DFT results

According to PET-OMat-S (machine-learned potential), Ti3Ru [Fm-3m] has a Hill-averaged shear modulus G_H of 26.50 GPa, an isotropic Young's modulus in the Voigt–Reuss–Hill (VRH) scheme of 74.55 GPa, a ΔE (vs. Immm phase) of 120.8 meV atom⁻¹, a Voigt-Reuss-Hill Poisson ratio ν_VRH of 0.407, a polycrystalline longitudinal sound velocity of 5.095 km s⁻¹ and a polycrystalline shear wave velocity of 2.020 km s⁻¹. At the PET-OMAD-S (machine-learned potential) level, Mo6 Pb1 Sn1 [Pm-3, No. 200] shows a Hill-averaged shear modulus G_H of 105.3 GPa, an isotropic Young's modulus in the Voigt–Reuss–Hill (VRH) scheme of 272.6 GPa, an elastic stiffness coefficient c11 of 418.0 GPa, an elastic stiffness coefficient c12 of 121.7 GPa, an elastic stiffness coefficient c44 of 83.57 GPa and a Voigt-Reuss-Hill Poisson ratio ν_VRH of 0.294. According to DFT-r2SCAN, C1 F1 La1 N2 [Cmcm, No. 63] has a Hill-averaged shear modulus G_H of 42.18 GPa, an isotropic Young's modulus in the Voigt–Reuss–Hill (VRH) scheme of 111.7 GPa, a Voigt-Reuss-Hill Poisson ratio ν_VRH of 0.324, a polycrystalline longitudinal sound velocity of 5.716 km s⁻¹ and a polycrystalline shear wave velocity of 2.914 km s⁻¹. At the MACE-MPA-0 (machine-learned potential) level, Cu6 Hf1 Mg3 Ti2 [Cmmm, No. 65] shows a Hill-averaged shear modulus G_H of 36.98 GPa, an isotropic Young's modulus in the Voigt–Reuss–Hill (VRH) scheme of 96.63 GPa, a Voigt-Reuss-Hill Poisson ratio ν_VRH of 0.307, a polycrystalline longitudinal sound velocity of 4.511 km s⁻¹, a polycrystalline shear wave velocity of 2.382 km s⁻¹ and a Θ_D (elastic) of 318.2 K.